Computed values

crystal; space group; method; calculated largest E_g near the Fermi energy [eV]; calculated E_LUMO − E_HOMO [eV]
Cd₁₀SSe₅Te₄; P1, No. 1; r²SCAN0; 1.840; 1.840